DFT results

Formula	Space group	Case	Theory	Remark	Result
ScBi2FeO6	R3	(0001)-plane biaxial strain: +1.5%	PET-OMat-S (machine-learned potential)	not the ground state	energy difference ΔE with respect to the unstrained lattice 5.141 meV per atom; half-trace of the in-plane stress tensor (compression negative) 3.924 GPa
HfSnS2Se2	-	sheet, +1% uniaxial strain along a shortest lattice vector	DFT-PBE	-	energy difference ΔE with respect to the unstrained lattice 0.752 meV per atom; σ_2D (uniaxial, tensile positive) 0.634 N/m
ordered AlP0.5As0.5	R3m	uniaxial strain ∥ [0001]: +1.5%	DFT-r2SCAN	-	energy difference ΔE with respect to the unstrained lattice 2.220 meV per atom; axial stress under uniaxial loading (tensile positive) 2.223 GPa
InSc3N4	Pmm2	+1% biaxial strain in the (001) plane	MACE-MPA-0+D3(BJ) (machine-learned potential)	-	energy difference ΔE with respect to the unstrained lattice 1.836 meV per atom; half-trace of the in-plane stress tensor (compression negative) 2.151 GPa
LuAgV4O12	P-1	(001)-plane biaxial strain: -0.5%	MACE-MPA-0 (machine-learned potential)	-	energy difference ΔE with respect to the unstrained lattice 0.237 meV per atom; half-trace of the in-plane stress tensor (compression negative) -0.499 GPa
ordered BaZr0.5Ti0.5O3	Pmm2	uniaxial ε_[001] = +1.5%, ε_⊥ = 0	DFT-PBEsol	-	energy difference ΔE with respect to the unstrained lattice 1.770 meV per atom; axial stress under uniaxial loading (tensile positive) 3.049 GPa
CuAlCl4	P2/m	uniaxial strain ∥ [100]: +1.2%	PBE+D4	-	energy difference ΔE with respect to the unstrained lattice 0.210 meV per atom; axial stress under uniaxial loading (tensile positive) 0.282 GPa
Ba2In2O5	Ima2	uniaxial strain ∥ [100]: -1.5%	PET-MAD-S 1.6 (machine-learned potential)	-	energy difference ΔE with respect to the unstrained lattice 1.116 meV per atom; axial stress under uniaxial loading (tensile positive) -1.383 GPa